| Formula | System | Method | Remark | Result |
|---|---|---|---|---|
| F-exchanged hydroxylated monoclinic HfO2(-111) slab with 2.3 terminal and 2.3 bridging OH nm⁻² and 3.1 F nm⁻² in place of OH | recoil ejection of Hf from the surface, kick along the outward normal to the Hf atom, which has 6 Hf-O and 1 Hf-F bonds to the surface and lies 2.01 Å below the highest atom, 1.31 nm² cell at 0 K, one trajectory after a recoil of 24.01 eV, the departing fragment being the kicked atoms with any ligands that hung on them, less any that have broken away | r²SCAN molecular dynamics | - | perpendicular kinetic energy of the ejecting fragment, t = 124.3 fs 1.72 eV; perpendicular kinetic energy of the ejecting fragment, t = 163.87 fs 2.25 eV; perpendicular kinetic energy of the ejecting fragment, t = 193.87 fs 2.20 eV; perpendicular kinetic energy of the ejecting fragment, t = 225.98 fs 1.58 eV |
| Si(111) with an on-top H monolayer (one per top Si) in which I replaces H at an areal density of 2.6 nm⁻² | recoil ejection of SiI from the surface, kick along the outward normal to the group SiI as a whole, which has 3 Si-Si bonds to the surface and whose Si lies 2.48 Å below the highest atom, 1.15 nm² cell at 0 K, one trajectory after a recoil of 29.13 eV, the departing fragment being the kicked atoms with any ligands that hung on them, less any that have broken away | r²SCAN molecular dynamics | - | perpendicular kinetic energy of the ejecting fragment, t = 8.78 fs 28.24 eV; perpendicular kinetic energy of the ejecting fragment, t = 17.82 fs 26.04 eV; perpendicular kinetic energy of the ejecting fragment, t = 27 fs 23.74 eV; perpendicular kinetic energy of the ejecting fragment, t = 36.32 fs 22.23 eV; perpendicular kinetic energy of the ejecting fragment, t = 45.8 fs 21.15 eV; perpendicular kinetic energy of the ejecting fragment, t = 55.47 fs 20.13 eV |
| initially clean Al(100) surface with F at a coverage of 9.4 × 10¹⁴ cm⁻² | recoil ejection of AlF from the surface, one trajectory at 0 K in a 1.27 nm² cell, AlF recoiling as a unit along the outward normal with 10.63 eV, with 4 Al-F bonds to the surface and Al 2.09 Å under the highest atom, departing fragment: kicked atoms with clinging ligands, less any broken away | r²SCAN molecular dynamics | may be off, as the trajectory didn't conserve energy well | perpendicular kinetic energy of the ejecting fragment, t = 8.11 fs 9.07 eV; perpendicular kinetic energy of the ejecting fragment, t = 16.87 fs 6.15 eV; perpendicular kinetic energy of the ejecting fragment, t = 27.41 fs 4.26 eV; perpendicular kinetic energy of the ejecting fragment, t = 40.27 fs 3.21 eV; perpendicular kinetic energy of the ejecting fragment, t = 56.7 fs 2.28 eV; perpendicular kinetic energy of the ejecting fragment, t = 73.41 fs 1.47 eV |